| Crystal | System | Theory | Remark | Distance from the attacked Ta to the leaving N [Å] | Distance from the attacked Ta to the molecule's F [Å] | Distance from the molecule's F to the transferred H [Å] | Distance from the leaving N to the transferred H [Å] |
|---|---|---|---|---|---|---|---|
| a-Ta3N5 | reaction Ta-N + HF → Ta-F + H-N of one molecule with one Ta-N bond, product structure, from one representative bond of length 2.07 Å between the attacked Ta (bound to 5 N) and the departing N (bound to 3 Ta, at 103° and 121° to the bond) | r²SCAN+rVV10 | a learned potential made the glass; other bonds change too; the molecule splits at another bond first; the attacked bond doesn't fully break | 2.18 | 2.38 | 2.19 | 1.06 |